Simulation summary

Hf3PtS4Te4 (P2/m) by r²SCAN+D3(BJ) -> formation energy -1.03 eV/atom
ordered LaAl<sub>0.5</sub>Ga<sub>0.5</sub> (Cmcm) by r²SCAN+SOC -> formation energy -0.59 eV/atom
Co<sub>3</sub>Pt<sub>2</sub>Al intermetallic (P4/mmm) by r²SCAN -> formation energy -0.20 eV/atom
CdC<sub>2</sub>N<sub>2</sub>S<sub>2</sub> (C2/c) by GGA-PBEsol -> formation energy 0.14 eV/atom [experimental value: CdC2N2S2 (phase not stated): formation enthalpy 12.43 kcal/mol (298 K)]